Simulation summary

Compound & Symmetry & Method & Result \\
\hline
ScHfPSe & R3m, #160 & r2SCAN meta-GGA & average QTAIM atomic volume of Sc 11.8 Å3; average QTAIM atomic volume of Hf 13.7 Å3; average QTAIM atomic volume of P 24.5 Å3; average QTAIM atomic volume of Se 27.4 Å3 \\
C3H6N7NaO2 & C2/c & r2SCAN+rVV10 & average QTAIM atomic volume of Na 8.5 Å3; average QTAIM atomic volume of C 7.3 Å3; average QTAIM atomic volume of O 20.3 Å3; average QTAIM atomic volume of N 13.7 Å3; average QTAIM atomic volume of H 3.3 Å3 \\
CsLiPtBr$_{6}$ & P312, #149 & r2SCAN+rVV10 & average QTAIM atomic volume of Cs 39.4 Å3; average QTAIM atomic volume of Li 3.7 Å3; average QTAIM atomic volume of Pt 16.1 Å3; average QTAIM atomic volume of Br 36.3 Å3 \\
CuMgPtO$_{4}$ & Imma, #74 & r2SCAN+U & average QTAIM atomic volume of Cu 11.6 Å3; average QTAIM atomic volume of Mg 4.5 Å3; average QTAIM atomic volume of Pt 12.3 Å3; average QTAIM atomic volume of O 12.3 Å3 \\
WIr$_{3}$Ga$_{2}$ & P4/mmm, #123 & r2SCAN meta-GGA & average QTAIM atomic volume of W 13.0 Å3; average QTAIM atomic volume of Ir 17.4 Å3; average QTAIM atomic volume of Ga 9.9 Å3 \\
Ta$_{5}$Sn$_{2}$Si & I4/mcm, #140 & r2SCAN meta-GGA & average QTAIM atomic volume of Ta 16.7 Å3; average QTAIM atomic volume of Sn 21.4 Å3; average QTAIM atomic volume of Si 16.3 Å3 \\
LiZr$_{2}$(AsO$_{4}$)$_{3}$ & R$\bar{3}$c, #167 & r2SCAN meta-GGA & average QTAIM atomic volume of Li 4.0 Å3; average QTAIM atomic volume of Zr 10.1 Å3; average QTAIM atomic volume of As 7.8 Å3; average QTAIM atomic volume of O 17.8 Å3 \\
ZrNiZnAl & F$\bar{4}$3m, #216 & r2SCAN meta-GGA & average QTAIM atomic volume of Zr 13.9 Å3; average QTAIM atomic volume of Ni 17.9 Å3; average QTAIM atomic volume of Zn 17.0 Å3; average QTAIM atomic volume of Al 11.3 Å3 \\
CaAuIn & P6$_{3}$/mmc, #194 & r2SCAN meta-GGA & average QTAIM atomic volume of Ca 14.1 Å3; average QTAIM atomic volume of Au 31.8 Å3; average QTAIM atomic volume of In 25.2 Å3 \\
CdBeSe2 & Pmc21 & r2SCAN meta-GGA & average QTAIM atomic volume of Cd 21.1 Å3; average QTAIM atomic volume of Be 2.5 Å3; average QTAIM atomic volume of Se 33.0 Å3 \\
Zr$_{4}$NiGa$_{3}$ & Pmm2, #25 & r2SCAN meta-GGA & average QTAIM atomic volume of Zr 16.1 Å3; average QTAIM atomic volume of Ni 20.4 Å3; average QTAIM atomic volume of Ga 21.5 Å3 \\
InCrF$_{6}$ & C2/m, #12 & r2SCAN+U+rVV10 & average QTAIM atomic volume of In 11.3 Å3; average QTAIM atomic volume of Cr 7.5 Å3; average QTAIM atomic volume of F 13.6 Å3 \\
TlPO$_{2}$F$_{2}$ & Cmcm, #63 & r2SCAN+rVV10 & average QTAIM atomic volume of Tl 30.3 Å3; average QTAIM atomic volume of P 2.9 Å3; average QTAIM atomic volume of O 18.1 Å3; average QTAIM atomic volume of F 13.8 Å3 \\
Fe3AuO & Cmcm & r2SCAN meta-GGA & average QTAIM atomic volume of Fe 11.0 Å3; average QTAIM atomic volume of Au 19.7 Å3; average QTAIM atomic volume of O 9.8 Å3 \\
BaPdPt$_{2}$Ga$_{4}$ & R$\bar{3}$m, #166 & r2SCAN meta-GGA & average QTAIM atomic volume of Ba 28.6 Å3; average QTAIM atomic volume of Pd 15.9 Å3; average QTAIM atomic volume of Pt 24.0 Å3; average QTAIM atomic volume of Ga 16.1 Å3 \\
NH$_{4}$CuPO$_{4}$·H$_{2}$O & P2$_{1}$/c, #14 & r2SCAN+U+rVV10 & average QTAIM atomic volume of N 16.0 Å3; average QTAIM atomic volume of H 2.1 Å3; average QTAIM atomic volume of Cu 10.1 Å3; average QTAIM atomic volume of P 2.8 Å3; average QTAIM atomic volume of O 15.1 Å3 \\
La$_{2}$PtCuGe$_{4}$ & Amm2, #38 & r2SCAN meta-GGA & average QTAIM atomic volume of La 22.3 Å3; average QTAIM atomic volume of Pt 23.1 Å3; average QTAIM atomic volume of Cu 15.1 Å3; average QTAIM atomic volume of Ge 20.7 Å3 \\
Th$_{2}$CoNiSi$_{4}$ & Amm2, #38 & r2SCAN meta-GGA & average QTAIM atomic volume of Th 21.1 Å3; average QTAIM atomic volume of Co 14.1 Å3; average QTAIM atomic volume of Ni 14.2 Å3; average QTAIM atomic volume of Si 16.8 Å3 \\
RbLiTlF5 & C2/c & r2SCAN meta-GGA & average QTAIM atomic volume of Rb 26.4 Å3; average QTAIM atomic volume of Li 3.2 Å3; average QTAIM atomic volume of Tl 15.1 Å3; average QTAIM atomic volume of F 18.0 Å3 \\
PtIrSe$_{4}$ & P2/m, #10 & r2SCAN+rVV10 & average QTAIM atomic volume of Pt 18.0 Å3; average QTAIM atomic volume of Ir 17.3 Å3; average QTAIM atomic volume of Se 21.3 Å3 \\
hcp Tb & P63/mmc & r2SCAN meta-GGA & average QTAIM atomic volume of Tb 32.7 Å3 \\
Mg$_{4}$ZnIn$_{4}$ & I4/mmm, #139 & r2SCAN meta-GGA & average QTAIM atomic volume of Mg 8.4 Å3; average QTAIM atomic volume of Zn 27.6 Å3; average QTAIM atomic volume of In 34.5 Å3 \\
BaSc$_{2}$F$_{8}$ & C2/m, #12 & r2SCAN meta-GGA & average QTAIM atomic volume of Ba 21.5 Å3; average QTAIM atomic volume of Sc 8.1 Å3; average QTAIM atomic volume of F 12.2 Å3 \\
La$_{4}$Co$_{3}$Ga$_{16}$ & P4/mmm, #123 & r2SCAN meta-GGA & average QTAIM atomic volume of La 20.9 Å3; average QTAIM atomic volume of Co 15.0 Å3; average QTAIM atomic volume of Ga 19.0 Å3 \\
pyrite-type OsSe$_{2}$ & - & r2SCAN meta-GGA & average QTAIM atomic volume of Os 16.8 Å3; average QTAIM atomic volume of Se 18.3 Å3 \\
LaAlSe$_{2}$ & Pm, #6 & r2SCAN meta-GGA & average QTAIM atomic volume of La 21.9 Å3; average QTAIM atomic volume of Al 14.5 Å3; average QTAIM atomic volume of Se 31.7 Å3 \\
Y$_{2}$ScIn$_{2}$ & Immm, #71 & r2SCAN meta-GGA & average QTAIM atomic volume of Y 19.9 Å3; average QTAIM atomic volume of Sc 17.8 Å3; average QTAIM atomic volume of In 40.5 Å3 \\
RbCoNbS$_{3}$ & P2$_{1}$/m, #11 & r2SCAN meta-GGA & average QTAIM atomic volume of Rb 26.3 Å3; average QTAIM atomic volume of Co 11.6 Å3; average QTAIM atomic volume of Nb 12.5 Å3; average QTAIM atomic volume of S 26.0 Å3 \\
Ca8Mg2Pt & C2/m & r2SCAN meta-GGA & average QTAIM atomic volume of Ca 20.8 Å3; average QTAIM atomic volume of Mg 72.3 Å3; average QTAIM atomic volume of Pt 64.3 Å3 \\
Zr$_{3}$Rh$_{2}$PtAl$_{3}$ & P$\bar{6}$2m, #189 & r2SCAN meta-GGA & average QTAIM atomic volume of Zr 14.1 Å3; average QTAIM atomic volume of Rh 27.0 Å3; average QTAIM atomic volume of Pt 31.7 Å3; average QTAIM atomic volume of Al 9.5 Å3 \\
NiTcO$_{2}$ & C2/m, #12 & r2SCAN+U & average QTAIM atomic volume of Ni 11.0 Å3; average QTAIM atomic volume of Tc 12.9 Å3; average QTAIM atomic volume of O 10.3 Å3 \\
Ag$_{3}$Au$_{3}$Al$_{2}$ & P$\bar{6}$2m, #189 & r2SCAN meta-GGA & average QTAIM atomic volume of Ag 17.4 Å3; average QTAIM atomic volume of Au 22.9 Å3; average QTAIM atomic volume of Al 7.2 Å3 \\